DFT results

compound & case & method & remark & result \\
\hline
F_Si in TaSi$_{2}$(10$\bar{1}$2) (Si termination, depth 4.2 Å) & - & rev-vdW-DF2 & - & height of F above the clean surface's top atoms -3.87 Å; displacement of F from the lattice site 0.47 Å; distance from F to the nearest Ta 2.18 Å; distance from F to the nearest Si 2.62 Å; Bader charge of F -0.78 e; largest displacement of a host atom 0.18 Å \\
subsurface interstitial F under the Si-terminated tetragonal WSi2(112) surface & 1.2 F atoms/nm², most stable site 2.15 to 4.3 Å deep & rev-vdW-DF2 & metastable, as a structure with a displaced host atom lies lower & height of F above the clean surface's top atoms -5.06 Å; distance from F to the nearest Si 1.82 Å; distance from F to the nearest W 2.16 Å; Bader charge of F -0.92 e \\
single F-for-Mo substitution 1.1 Å under the terminating Si plane of tetragonal MoSi$_{2}$(112) & fluorine relaxes away from the ideal site & rev-vdW-DF2 & metastable, as the impurity lies over 1 eV lower away from the site & height of F above the clean surface's top atoms -0.18 Å; displacement of F from the lattice site 1.76 Å; distance from F to the nearest Si 1.76 Å; Bader charge of F -0.89 e; largest displacement of a host atom 0.74 Å \\
Co/Si-terminated CoSi$_{2}$(110) slab with F substituted for one of its top-layer Si atoms & fluorine relaxes away from the ideal site & rev-vdW-DF2 & - & height of F above the clean surface's top atoms 1.40 Å; displacement of F from the lattice site 2.37 Å; distance from F to the nearest Si 1.64 Å; Bader charge of F -0.85 e; largest displacement of a host atom 0.09 Å \\